Computed values

polar orthorhombic Pca2_1 phase of HfO<sub>2</sub> with 12.5% of its cations replaced by La plane by plane in adjacent planes normal to its a axis and 3.12% of its O sites vacant for charge compensation, mechanically free, Hf<sub>28</sub>La<sub>4</sub>O<sub>62</sub> cell, lowest of the unconstrained pathways found for reversing the polarization of 32 formula units by r²SCAN+rVV10 -> volume per cation site (at the transition state) 34.89 Å³, computed band gap (at the transition state) 4.37 eV
Pca2₁ Hf<sub>0.5</sub>Zr<sub>0.5</sub>O<sub>2</sub> with Sc on 12.5% and W on 6.25% of the cation sites, σ = 0, one Hf<sub>13</sub>Zr<sub>13</sub>Sc<sub>4</sub>W<sub>2</sub>O<sub>64</sub> SQS supercell, coherent polarization reversal with polar/spacer layer exchange by r²SCAN+rVV10 (remark: another path to the same state is lower) -> volume per cation site (at the transition state) 35.45 Å³, computed band gap (at the transition state) 3.14 eV
ferroelectric orthorhombic (Pca2_1) ZrO<sub>2</sub> with 3.12% uncompensated oxygen vacancies (per O site), (001) orientation, +2% equibiaxial strain, Zr<sub>32</sub>O<sub>62</sub> simulation cell, homogeneous P reversal via Pbcm, O traversing the metal-ion planes by r²SCAN+rVV10 -> volume per cation site (at the transition state) 33.19 Å³, computed band gap (at the transition state) 1.65 eV
zinc blende GaN with Be on 12.5% of the cation sites and Si on 12.5% of the cation sites, stress-free, one quasi-random Ga36Be6Si6N48 cell by r²SCAN+rVV10 -> volume per cation site 21.08 Å³
wurtzite-structure AlN containing 25 at.% strontium and 25 at.% zirconium relative to total cations, unstressed, one Al<sub>24</sub>Sr<sub>12</sub>Zr<sub>12</sub>N<sub>48</sub> SQS, uniform polarity inversion across the flat-layer hexagonal state by r²SCAN+rVV10 -> volume per cation site (at the transition state) 27.01 Å³, c/a ratio (at the transition state) 1.222, computed band gap (at the transition state) 1.32 eV
ZrO<sub>2</sub> (polar orthorhombic, Pca2_1) co-doped with Al on 6.25% and Si on 3.12% of cation sites, with charge-compensating vacancies on 1.56% of the O sublattice, zero external stress, single Zr<sub>29</sub>Al<sub>2</sub>SiO<sub>63</sub> SQS cell, lowest-lying free (unconstrained) switching path found, 32-f.u. cell by r²SCAN+rVV10 (remark: the polar phase is strongly distorted) -> volume per cation site (at the transition state) 33.15 Å³, computed band gap (at the transition state) 4.24 eV
polar orthorhombic (Pca21) HfO<sub>2</sub> with Er on 6.25% of the cation sites and compensating vacancies on 1.56% of the O sites, (111) thin film, +2% epitaxial strain, one Hf<sub>30</sub>Er<sub>2</sub>O<sub>63</sub> SQS supercell, lowest unconstrained path found for ferroelectric switching of 32 f.u. by r²SCAN+rVV10 (remark: the saddle is unconfirmed; 4f levels left out) -> volume per cation site (at the transition state) 33.94 Å³, computed band gap (at the transition state) 4.38 eV
beryllium and titanium co-doped zinc blende GaN, 16.7 at.% Be and 16.7 at.% Ti on the cation sublattice, no applied stress, one SQS realization with cell contents Ga<sub>32</sub>Be<sub>8</sub>Ti<sub>8</sub>N<sub>48</sub> by r²SCAN+rVV10 -> volume per cation site 21.67 Å³
monoclinic (P21/c) Hf0.5Zr0.5O2 with Ba on 6.25% of the cation sites and compensating vacancies on 3.12% of the O sites, clamped to the polar phase's (111) plane at 0% biaxial strain, in its own lowest orientation, one quasi-random Hf15Zr15Ba2O62 cell by r²SCAN+rVV10 -> volume per cation site 35.97 Å³, mean in-plane stress (positive if tensile) 2.7 GPa
sphalerite-type ZnS with Mg occupying 4.17% of the cation sublattice, no applied stress, one SQS realization with cell contents Zn<sub>46</sub>Mg<sub>2</sub>S<sub>48</sub> by r²SCAN+rVV10 -> volume per cation site 38.94 Å³
polar orthorhombic (Pca21) HfO<sub>2</sub> with Ce on 12.5% of the cation sites, in-plane cell vectors of the polar phase's (111) plane scaled by +2% biaxial strain, own orientation of lowest energy, one special quasi-random Hf<sub>28</sub>Ce<sub>4</sub>O<sub>64</sub> cell by r²SCAN+rVV10 -> volume per cation site 34.95 Å³, mean in-plane stress (positive if tensile) 6.7 GPa
wurtzite GaN with Li on 4.17% of the cation sites and Hf on 8.33% of the cation sites, stress-free, one quasi-random Ga42Hf4Li2N48 cell, lowest unconstrained path found for polarization reversal in 48 formula units by r²SCAN+rVV10 -> volume per cation site (at the transition state) 23.75 Å³, c/a ratio (at the transition state) 1.637, computed band gap (at the transition state) 1.87 eV